Computed values

r2SCAN meta-GGA gives Ca2Sc3Pt4 (P21/c) a density of states at the Fermi level of 0.54 per eV per atom.